First-principles data

Formula & Space group & Case & Functional & Remark & Axial ¹⁹⁵Pt hyperfine coupling b (A∥ = a + 2b) [MHz] \\
\hline
α-alumina & - & Pt_Al center, charge 0, spin 1/2, about C1 symmetry, nucleus: Pt with 6 O at 2.00 to 2.19 Å, part of the defect and with the most spin & HSE06 hybrid DFT & transition-metal guests' couplings missed their lab check; the orbital term is left out, and may be large & 268 \\
rutile titanium dioxide & P4₂/mnm, No. 136 & Pt_Ti center, charge +1, spin 1/2, about C1 symmetry, nucleus: Pt with 6 O at 1.90 to 1.99 Å, part of the defect, 1.9 Å from the atom with the most spin & DD-PBE0 on HSE06 geometries & transition-metal guests' couplings missed their lab check; the orbital term is left out, and may be large & -152 \\
Si (silicon) & - & (S_Si–Pt_Si) defect complex, charge +1, spin 1/2, about C1 symmetry, nucleus: Pt with 3 Si at 2.33 to 2.35 Å and 1 S at 2.45 Å, part of the defect and with the most spin & r²SCAN on HSE06 geometries & transition-metal guests' couplings missed their lab check; the orbital term is left out, and may be large; in a test radical the isotropic part was over 25% off the all-electron value & 273 \\